Calculated properties

r²SCAN predicts that La2CePN5 (P4/ncc) has a net magnetic moment of 0.00 μB per atom.
r²SCAN+rVV10 predicts that MgRh3B (Pm-3m) has a net magnetic moment of 0.00 μB per atom.
r²SCAN predicts that CsY2Hf3N6 (P-3m1) has a net magnetic moment of 0.00 μB per atom.
r²SCAN predicts that FePt2Cu (P4/mmm) has a net magnetic moment of 0.00 μB per atom.
r²SCAN+rVV10 predicts that Sc3TaC3 (C2/m) (remark: the magnetic order is undecided) has a net magnetic moment of 0.07 μB per atom.
r²SCAN gives Be2PoTe (P-4m2) a net magnetic moment of 0.00 μB per atom.
r²SCAN predicts that Cr3Ta9S16 (P-3m1) (remark: the magnetic order is undecided) has a net magnetic moment of 0.08 μB per atom.
r²SCAN gives Cu4Ge (I4/m) a net magnetic moment of 0.00 μB per atom.
r²SCAN gives GeAs (R3m) a net magnetic moment of 0.00 μB per atom.
r²SCAN gives Zn4AsS2Br (I-4) a net magnetic moment of 0.00 μB per atom.
r²SCAN+rVV10 predicts that LiMg4InO6 (P4/nmm) has a net magnetic moment of 0.00 μB per atom.
HSE06 predicts that CuTi5TaO13 (Cm) has a net magnetic moment of 0.00 μB per atom.